r2SCAN run on Rb3AlF6 (space group C2/m) finished: mean Bader atomic volume of rubidium = 25.4 Å3, mean Bader atomic volume of aluminum = 3.0 Å3, mean Bader atomic volume of fluorine = 15.7 Å3
r2SCAN+rVV10 run on Rb4FeSe4 (space group P42/nmc) finished: mean Bader atomic volume of rubidium = 30.4 Å3, mean Bader atomic volume of iron = 12.2 Å3, mean Bader atomic volume of selenium = 44.9 Å3
r2SCAN run on Ti4PdBi (space group C2/m) finished: mean Bader atomic volume of titanium = 14.1 Å3, mean Bader atomic volume of palladium = 22.7 Å3, mean Bader atomic volume of bismuth = 27.4 Å3
r2SCAN run on Ca2LaRuO6 (space group Pc) finished: mean Bader atomic volume of calcium = 11.5 Å3, mean Bader atomic volume of lanthanum = 18.1 Å3, mean Bader atomic volume of ruthenium = 9.7 Å3, mean Bader atomic volume of oxygen = 13.6 Å3
r2SCAN+rVV10 run on Y6SbTe3Se2 (space group C2/m) finished: mean Bader atomic volume of yttrium = 16.9 Å3, mean Bader atomic volume of antimony = 40.0 Å3, mean Bader atomic volume of tellurium = 40.5 Å3, mean Bader atomic volume of selenium = 32.4 Å3
r2SCAN+rVV10 run on Na3LiU2Te6 (space group C2/m) finished: mean Bader atomic volume of sodium = 10.1 Å3, mean Bader atomic volume of lithium = 4.5 Å3, mean Bader atomic volume of uranium = 22.7 Å3, mean Bader atomic volume of tellurium = 48.7 Å3
r2SCAN+rVV10 run on Ho2NBr3 (space group C2/m) finished: mean Bader atomic volume of holmium = 15.1 Å3, mean Bader atomic volume of nitrogen = 16.9 Å3, mean Bader atomic volume of bromine = 33.9 Å3
r2SCAN+rVV10 run on CsAu2SbSe4 (space group I222) finished: mean Bader atomic volume of cesium = 37.9 Å3, mean Bader atomic volume of gold = 29.5 Å3, mean Bader atomic volume of antimony = 22.0 Å3, mean Bader atomic volume of selenium = 33.8 Å3
r2SCAN run on LaNi2Au (space group Pmma) finished: mean Bader atomic volume of lanthanum = 20.6 Å3, mean Bader atomic volume of nickel = 12.8 Å3, mean Bader atomic volume of gold = 25.1 Å3
r2SCAN+rVV10 run on K2HgPo2 (space group Ibam) finished: mean Bader atomic volume of potassium = 24.1 Å3, mean Bader atomic volume of mercury = 27.7 Å3, mean Bader atomic volume of polonium = 61.8 Å3
r2SCAN run on Pt5Sb2 (space group C2/c) finished: mean Bader atomic volume of platinum = 18.9 Å3, mean Bader atomic volume of antimony = 17.7 Å3
r2SCAN run on TmMnGe (space group Pnma) finished: mean Bader atomic volume of thulium = 16.2 Å3, mean Bader atomic volume of manganese = 16.1 Å3, mean Bader atomic volume of germanium = 25.2 Å3
r2SCAN run on SrPt2CuSi2 (space group P-3m1) finished: mean Bader atomic volume of strontium = 18.8 Å3, mean Bader atomic volume of platinum = 25.7 Å3, mean Bader atomic volume of copper = 11.2 Å3, mean Bader atomic volume of silicon = 13.8 Å3
r2SCAN run on K4Ge9O20 (space group I41/a) finished: mean Bader atomic volume of potassium = 20.3 Å3, mean Bader atomic volume of germanium = 7.1 Å3, mean Bader atomic volume of oxygen = 16.0 Å3
r2SCAN+rVV10 run on Tl2TeSe2 (space group C2/c) finished: mean Bader atomic volume of thallium = 29.2 Å3, mean Bader atomic volume of tellurium = 34.1 Å3, mean Bader atomic volume of selenium = 28.5 Å3
r2SCAN run on CuTi4S8 (space group F-43m) finished: mean Bader atomic volume of copper = 13.2 Å3, mean Bader atomic volume of titanium = 8.9 Å3, mean Bader atomic volume of sulfur = 24.4 Å3